First-principles data

1. Fe5/Ag(111), minimum-energy configuration found, non-reacted with the surface: r2SCAN+rVV10 (remark: this method missed its lab check) energy gain per atom on clustering of isolated adatoms (positive if clustering is favorable) 0.91 eV, detachment energy of one atom to an isolated adatom 1.51 eV, E/atom above the bulk metal 1.55 eV, mean adsorption energy per atom relative to free atoms (positive = exothermic) 3.34 eV, ΔE of fission into supported clusters of size 3 and 2 2.18 eV
2. amorphous Ga2O3, Ga atom (bonded to 4 O; 3.73 Å from the defect) at interstitial H (charge -1; as a hydroxyl; nearest metals Ga at 2.4 Å, Ga at 2.4 Å, Ga at 2.9 Å, Ga at 3.3 Å and Ga at 3.4 Å): r²SCAN (remark: such values missed their lab check; a learned potential made the glass; metals trap two of the electrons; includes a lasting rearrangement of the glass) NQCC C_Q for Ga-71 -8.1 MHz, quadrupolar asymmetry 0.55
3. argutite (germanium dioxide), Ag_i defect, in the most stable geometry along its diffusion pathway: r²SCAN (remark: not checked against measurements) relaxation volume in charge state +2 with the Fermi level at the valence band maximum 24.0 Å3, defect relaxation volume in charge state +2 at EF = E_CBM 40.5 Å3
4. freestanding ZnO thin film with (0001) orientation and 7 cation layers derived from the wurtzite structure (P63mc), 2×2 cell, with 2 × (OH⁻ added on the positive face and H⁺ added on the negative face), doped with 2 N for O and 1 O vacancy per 36 Å² cell, dopants in the outermost cation layer at the polarization's negative face: PBEsol on r2SCAN+rVV10 geometries (remark: not checked against measurements; sensitive to the arrangement of H) change in E_vac(positive polar face) − E_vac(negative polar face) due to doping -0.39 eV
5. HfZrO4 (HZO) (Pc), N_O–Al_Zr pair, polar orthorhombic phase, Hf and Zr in alternate (001) planes, charge -1, spin 1/2, on the O site with 1 Hf and 2 Zr at a mean 2.11 Å, about C1 symmetry, nucleus: Zr with 6 O at 2.02 to 2.35 Å and 1 N at 2.25 Å, 2.25 Å from the atom with the most spin: DD-PBE0 on HSE06 geometries (remark: the isotropic part lacks core polarization) ⁹¹Zr anisotropic hyperfine coupling constant b (A∥ = a + 2b) -0.75 MHz
6. amorphous SiO2 bearing 2.1 trimethylsiloxy (OSiMe3) groups and 2.1 OH per nm², C atom (in C11H20O2; bonded to O and 2 C, and to C of the surface) of reacted 2,2,6,6-tetramethyl-3,5-heptanedione (enol) (turned into C12H23O2 (with CH3 from the slab, on Si)), adsorbed at an areal density of 0.69/nm²: r2SCAN ΔSCF on r2SCAN+rVV10 geometries (remark: its lab check passed, but had no case like this; one small patch, and a learned potential made the glass; the surface is metastable, as it has a lower form; other products may be lower) C 1s core ionization energy (relative to the vacuum level of the surface with no adsorbate, calibrated using one experimental peak) 291.10 eV
7. reaction Pt(CH3)2(CO)2* → Pt(CH3)(CO)2* + CH3* on Si-terminated PtSi(011) (axes b < a < c) precovered with 17.7 Pt per nm², supercell area of 1.58 nm²: RPBE//rev-vdW-DF2 (remark: the clean surface's value is doubtful) transition-state destabilization relative to the clean surface, both energies referenced to the gas (positive = less stable) -0.49 eV
8. B diffusion away from the bulk at the Sc-terminated ScSi(010) surface, c shortest, b longest, 1.7 B atoms per nm², from the ground-state site at most 2.15 Å deep up to the ground-state surface site: RPBE + harmonic transition-state theory on rescaled rev-vdW-DF2 geometries and vibrations (remark: not checked against measurements; run without spin, though it may be magnetic; metastable, as a structure with a displaced host atom lies over 1 eV lower) log₁₀ rate constant (s⁻¹) at 200 °C 9.0, log₁₀ rate constant (s⁻¹) at 300 °C 9.7, log₁₀ rate constant (s⁻¹) at 400 °C 10.2